DFT results

[DFT-r2SCAN] amorphous phase of In-Ga-Zn-O with 1:1:2 cation stoichiometry, 11 O atoms (those within 4 Å of the defect) at an O vacancy (charge 0; the missing O was bonded to 1 In and 3 Zn; nearest metals In at 1.6 Å, Zn at 1.8 Å, Zn at 2.3 Å, Zn at 2.4 Å and Ga at 3.6 Å) (remark: not checked against measurements; a learned potential made the glass): mean initial-state O 1s binding-energy shift (relative to the same atoms without the defect) = 0.19 eV
[DFT-r2SCAN] amorphous In-Ga-Zn oxide (In:Ga:Zn = 4:2:3), 96 O atoms, defect-free, quenched sample 5 (remark: not checked against measurements; a learned potential made the glass): mean initial-state O 1s binding-energy shift (of the 6 bonded to 3 In, relative to the mean of all) = -0.21 eV, mean initial-state O 1s binding-energy shift (of the 11 bonded to 3 In and 1 Zn, relative to the mean of all) = -0.10 eV, mean initial-state O 1s binding-energy shift (of the 5 bonded to 4 In, relative to the mean of all) = 0.01 eV, mean initial-state O 1s binding-energy shift (of the 8 bonded to 1 In and 2 Ga, relative to the mean of all) = 0.20 eV, mean initial-state O 1s binding-energy shift (of the 5 bonded to 1 In, 1 Ga and 1 Zn, relative to the mean of all) = -0.28 eV, mean initial-state O 1s binding-energy shift (of the 6 bonded to 1 In, 1 Ga and 2 Zn, relative to the mean of all) = 0.14 eV
[DFT-r2SCAN] amorphous phase of In-Ga-Zn-O with 2:1:3 cation stoichiometry, 15 O atoms (those within 4 Å of the defect) at an O vacancy holding one H (charge +1; as H on metal; the missing O was bonded to 1 In and 2 Zn; nearest metals Zn at 2.0 Å, Zn at 2.2 Å, In at 2.5 Å, Zn at 3.0 Å and In at 3.1 Å) (remark: not checked against measurements; a learned potential made the glass; without the cell's charged background, about 0.2 eV higher per unit of positive charge): mean initial-state O 1s binding-energy shift (relative to the same atoms without the defect) = 0.00 eV
[DFT-r2SCAN] amorphous In-Ga-Zn oxide (In:Ga:Zn = 1:3:6), 13 O atoms (those within 4 Å of the defect) at an O vacancy (charge 0; the missing O was bonded to 1 In, 1 Ga and 1 Zn; nearest metals Ga at 1.7 Å, In at 1.8 Å, Zn at 2.5 Å, Zn at 3.3 Å and Zn at 3.5 Å) (remark: not checked against measurements; a learned potential made the glass): mean initial-state O 1s binding-energy shift (relative to the same atoms without the defect) = 0.01 eV
[DFT-r2SCAN] amorphous InGaZnO4 with a low mass density of 5.24 g cm⁻³, 17 O atoms (those within 4 Å of the defect) at an O vacancy holding one H (charge -1; as H on metal; the missing O was bonded to 2 In and 1 Ga; nearest metals In at 1.6 Å, In at 2.0 Å, In at 2.9 Å, In at 3.5 Å and Ga at 3.5 Å) (remark: not checked against measurements; a learned potential made the glass; metals trap two of the electrons, and in HSE06 such forms are almost never as stable as charge +1; without the cell's charged background, about 0.2 eV higher per unit of positive charge): mean initial-state O 1s binding-energy shift (relative to the same atoms without the defect) = -0.19 eV
[DFT-r2SCAN] amorphous In-Ga-Zn oxide (In:Ga:Zn = 2:1:2), 91 O atoms, defect-free, quenched sample 4 (remark: not checked against measurements; a learned potential made the glass): mean initial-state O 1s binding-energy shift (of the 6 bonded to 2 In and 1 Ga, relative to the mean of all) = -0.11 eV, mean initial-state O 1s binding-energy shift (of the 13 bonded to 2 In, 1 Ga and 1 Zn, relative to the mean of all) = 0.18 eV, mean initial-state O 1s binding-energy shift (of the 4 bonded to 2 In and 1 Zn, relative to the mean of all) = -0.36 eV, mean initial-state O 1s binding-energy shift (of the 8 bonded to 2 In and 2 Zn, relative to the mean of all) = 0.02 eV, mean initial-state O 1s binding-energy shift (of the 4 bonded to 3 In, relative to the mean of all) = -0.40 eV, mean initial-state O 1s binding-energy shift (of the 10 bonded to 3 In and 1 Zn, relative to the mean of all) = -0.03 eV
[DFT-r2SCAN] amorphous phase of In-Ga-Zn-O with 2:1:1 cation stoichiometry, 99 O atoms, defect-free quenched configuration #1 (remark: not checked against measurements; a learned potential made the glass): mean initial-state O 1s binding-energy shift (of the 6 bonded to 3 In and 1 Ga, relative to the mean of all) = 0.22 eV, mean initial-state O 1s binding-energy shift (of the 6 bonded to 3 In and 1 Zn, relative to the mean of all) = 0.27 eV, mean initial-state O 1s binding-energy shift (of the 3 bonded to 4 In, relative to the mean of all) = 0.06 eV, mean initial-state O 1s binding-energy shift (of the 4 bonded to 1 In and 2 Ga, relative to the mean of all) = 0.09 eV, mean initial-state O 1s binding-energy shift (of the 15 bonded to 1 In, 1 Ga and 1 Zn, relative to the mean of all) = -0.14 eV, mean initial-state O 1s binding-energy shift (of the 4 bonded to 1 In, 1 Ga and 2 Zn, relative to the mean of all) = 0.15 eV
[DFT-r2SCAN] amorphous phase of In-Ga-Zn-O with 2:2:1 cation stoichiometry, 13 non-hydroxyl O atoms (those within 4 Å of the defect) at interstitial H (charge +1; as a hydroxyl; nearest metals Ga at 2.3 Å, Ga at 2.3 Å, Zn at 2.4 Å, Zn at 2.5 Å and In at 2.6 Å) (remark: not checked against measurements; a learned potential made the glass; includes a lasting rearrangement of the glass; without the cell's charged background, about 0.2 eV higher per unit of positive charge): mean initial-state O 1s binding-energy shift (relative to the same atoms without the defect) = 0.07 eV
[DFT-r2SCAN] a-In-Zn-O (cation ratio In:Zn = 1:2), 11 O atoms (those within 4 Å of the defect) at an O vacancy (charge +2; the missing O was bonded to 4 In; nearest metals In at 2.4 Å, In at 2.4 Å, In at 2.5 Å, In at 2.7 Å and Zn at 3.0 Å) (remark: not checked against measurements; a learned potential made the glass; the structure isn't a minimum in HSE06; without the cell's charged background, about 0.2 eV higher per unit of positive charge): mean initial-state O 1s binding-energy shift (relative to the same atoms without the defect) = 0.03 eV
[DFT-r2SCAN] a-In-Ga-O (cation ratio In:Ga = 3:1), 15 O atoms (those within 4 Å of the defect) at an O vacancy (charge +2; the missing O was bonded to 3 In; nearest metals In at 2.3 Å, In at 2.4 Å, In at 2.5 Å, In at 2.8 Å and Ga at 3.7 Å) (remark: not checked against measurements; a learned potential made the glass; without the cell's charged background, about 0.2 eV higher per unit of positive charge): mean initial-state O 1s binding-energy shift (relative to the same atoms without the defect) = 0.27 eV
[DFT-r2SCAN] a-In-Ga-O (cation ratio In:Ga = 1:5), 13 non-hydroxyl O atoms (those within 4 Å of the defect) at interstitial H (charge -1; as a hydroxyl; nearest metals Ga at 2.6 Å, Ga at 2.6 Å, Ga at 2.7 Å, Ga at 2.8 Å and Ga at 2.8 Å) (remark: not checked against measurements; a learned potential made the glass; metals trap two of the electrons, and in HSE06 such forms are almost never as stable as charge +1; includes a lasting rearrangement of the glass; without the cell's charged background, about 0.2 eV higher per unit of positive charge): mean initial-state O 1s binding-energy shift (relative to the same atoms without the defect) = -0.06 eV
[PBEsol on r2SCAN geometries] m-HfO2(010) between two W(110) contacts (5.6 extra O/nm²), model's 5 O atoms bonded to three W and one Hf in the monoclinic HfO2(010) in a stack (remark: atoms' shifts narrowly missed their lab check; one small model of the interface; the shift's zero is unsure by a few tenths of an eV): mean initial-state O 1s binding-energy shift (relative to the mean line 3 to 5.5 Å from the metal in the monoclinic HfO2(010)) = 1.00 eV, lowest initial-state O 1s binding-energy shift (relative to the mean line 3 to 5.5 Å from the metal in the monoclinic HfO2(010)) = 0.85 eV, highest initial-state O 1s binding-energy shift (relative to the mean line 3 to 5.5 Å from the metal in the monoclinic HfO2(010)) = 1.12 eV
[PBEsol on r2SCAN geometries] stack of ZrO2 (monoclinic, (010) orientation) between TiN(001) electrodes with its oxygen content raised by 5.5 atoms/nm², model's 47 O atoms bonded to three Zr in the monoclinic ZrO2(010) in a stack (remark: atoms' shifts narrowly missed their lab check; one small model of the interface; the shift's zero is unsure by a few tenths of an eV): mean initial-state O 1s binding-energy shift (relative to the mean line 3 to 5.5 Å from the metal in the monoclinic ZrO2(010)) = -0.21 eV, lowest initial-state O 1s binding-energy shift (relative to the mean line 3 to 5.5 Å from the metal in the monoclinic ZrO2(010)) = -0.43 eV, highest initial-state O 1s binding-energy shift (relative to the mean line 3 to 5.5 Å from the metal in the monoclinic ZrO2(010)) = 0.03 eV
[PBEsol on HSE06 geometries] amorphous HfO2 on amorphous In2O3, model's 13 O atoms bonded to two Hf and one In in the amorphous HfO2 in a stack (remark: atoms' shifts narrowly missed their lab check; one small model of the interface; includes this model's interface dipole): mean initial-state O 1s binding-energy shift (relative to the mean line inside the amorphous In2O3) = -0.41 eV, lowest initial-state O 1s binding-energy shift (relative to the mean line inside the amorphous In2O3) = -0.87 eV, highest initial-state O 1s binding-energy shift (relative to the mean line inside the amorphous In2O3) = -0.03 eV
[DFT-r2SCAN] amorphous phase of In-Ga-Zn-O with 5:1:6 cation stoichiometry, 10 O atoms (those within 4 Å of the defect) at an O vacancy holding one H (charge -1; as H on metal; the missing O was bonded to 1 In, 1 Ga and 1 Zn; nearest metals Ga at 1.8 Å, Zn at 2.1 Å, In at 2.7 Å, In at 3.0 Å and Zn at 3.0 Å) (remark: not checked against measurements; a learned potential made the glass; it may ionize in a larger cell; metals trap two of the electrons, and in HSE06 such forms are almost never as stable as charge +1; includes a lasting rearrangement of the glass; without the cell's charged background, about 0.2 eV higher per unit of positive charge): mean initial-state O 1s binding-energy shift (relative to the same atoms without the defect) = 0.06 eV
[DFT-r2SCAN] amorphous phase of In-Ga-Zn-O with 10:1:1 cation stoichiometry, 11 O atoms (those within 4 Å of the defect) at an O vacancy (charge +2; the missing O was bonded to 3 In and 1 Zn; nearest metals In at 2.5 Å, In at 2.5 Å, In at 2.6 Å, Zn at 2.7 Å and In at 3.3 Å) (remark: not checked against measurements; a learned potential made the glass; without the cell's charged background, about 0.2 eV higher per unit of positive charge): mean initial-state O 1s binding-energy shift (relative to the same atoms without the defect) = 0.11 eV